Calculated properties

| compound | space group | case | method | remark | result |
|---|---|---|---|---|---|
| sigma 9 asymmetric [1-10] tilt boundary between the (771) and (-5-57) faces of two fcc Al grains | - | - | r2SCAN + Landauer transport | this method missed its lab check | specific resistance 0.444 fΩ m²; mean electron reflection probability (incident from the (771) grain) 37.3 %; mean electron reflection probability (incident from the (-5-57) grain) 38.8 %; Landauer conductance per area 0.8575 ×10¹⁵ S/m² |
| non-crystalline Si3N4 with 4.3 surface NH2 and 4.3 surface NH per square nanometer | - | reaction Ru(tmm)(CO)3 → Ru(tmm)(CO)2* + CO (Ru(tmm)(CO)3 = tricarbonyl(trimethylenemethane)ruthenium) at a full inhibitor layer of butyltrihydroxysilane (bound by Si(nBu)(OH)3 + NH2* → SiC4H11O3* + NH3; 3.4 per nm²), less one molecule per cell,, supercell area of 1.16 nm² | r2SCAN+rVV10 | one patch of a glass that a learned potential made; the reference layer relaxed to a lower form; the slab has a lower form | Bader charge of the reacting N atom at the transition state -1.58 e; Bader charge of the reacting Ru atom at the transition state 0.85 e; Bader charge of the reacting C atom at the transition state 1.14 e |
| α-Al2O3 | #167 | nearest-neighbor F_O–V_Al pair, charge -1, spin 1/2, about C1 symmetry, nucleus: O with 4 Al at 1.86 to 2.08 Å, 2.3 Å from the atom with the most spin | r2SCAN on HSE06 geometries | in a test radical the isotropic part was over 25% off the all-electron value | isotropic ¹⁷O hyperfine coupling a -34.5 MHz; axial ¹⁷O hyperfine coupling b (A∥ = a + 2b) -22.2 MHz |
| LaScO3 with the perovskite structure | - | (001)-oriented film under 0% biaxial strain, Pnma phase | DD-PBE0 on r2SCAN+rVV10 geometries | not checked against measurements | calculated band gap 6.07 eV |
| methylated a-SiO2 (SiOCH model) with 2.8 Si-CH3 and 1.4 OH per nm² | - | reaction O-H* + WCl5 → O-WCl4* + HCl, supercell area of 1.45 nm² | rev-vdW-DF2//r2SCAN+rVV10 | r2SCAN+rVV10 missed its lab check on barriers; one patch of a glass that a learned potential made; the slab may have a lower form | activation barrier (from the adsorbed state) 0.59 eV; transition-state energy (relative to the separated reactants) -0.17 eV |
| NiSi | #62 | randomly distributed substitutional C on Si sites, mean over directions with stationary atoms, defect-to-lattice-site ratio 6.2:100, or 12% of the silicon positions | LDA + Kubo-Greenwood on PBEsol geometries | not checked against measurements; over 15% unsure, as the sampled cells differ | residual resistivity 55.9 μΩ cm; residual resistivity per defect concentration 8.9 μΩ cm per % of sites |
| SiH3Cl* dissociation to SiH2Cl* and H* on C54-phase TiSi2(131) with mixed Si/Ti termination (indexed with a < b < c) | - | - | r2SCAN+rVV10//rev-vdW-DF2 | not checked against measurements | reaction energy (each species adsorbed separately) -0.38 eV |
| CpH adsorbed on Si-terminated TaSi2(10-12) | - | - | detailed balance with unit sticking on rev-vdW-DF2 | this method missed its lab check on binding energies | log10 of the desorption rate constant in s⁻¹ (200 °C) 5.3; log10 of the desorption rate constant in s⁻¹ (300 °C) 7.5; log10 of the desorption rate constant in s⁻¹ (400 °C) 9.1 |
| orthorhombic antipolar HfO2 (space group No. 61, Pbca) containing uncompensated oxygen vacancies on 3.12% of the O sublattice | - | Hf32O62 cell at its equilibrium lattice parameters | r2SCAN meta-GGA | not checked against measurements | energy relative to the polar Pca21 phase -16.4 meV per formula unit |
| acid dissociation [GaCl3(H2O)] ⇌ [GaCl3(OH)]⁻ + H⁺ in water | - | - | r2SCAN-D4/SMD//B3LYP-D4 with 12 explicit outer waters | the same calculation in ωB97M-V/SMD missed its lab check; the method's mean absolute error on like measurements is 2.6 log units | pKa at 25 °C 1.2 |
| reaction Ni(tmeda)Cl2(g) + 5/2 AlH(CH3)2(g) → NiAl(s) + 5/6 Al(CH3)3(g) + 2/3 AlCl3(g) + tmeda(g) + 5/2 CH4(g) | - | tmeda: tetramethylethylenediamine | CCSD(T) with measured sublimation enthalpies and rev-vdW-DF2's formation energy of the solid | - | reaction enthalpy at 298 K -4.48 eV |
| (0001)-oriented GaN with +1.5% in-plane lattice strain and an otherwise H-covered surface | - | reaction CH3* + H* → CH4(g) (recombinative desorption) at two neighbouring top atoms (Ga-CH3 and Ga-H), 0.75 ML H coverage, 1.08 nm² surface cell | rev-vdW-DF2//r2SCAN+rVV10 | not checked against measurements | reaction energy (to the separated products) 1.91 eV; reaction energy (to the adsorbed products, before desorption) 1.64 eV; desorption energy of the gaseous product 0.27 eV |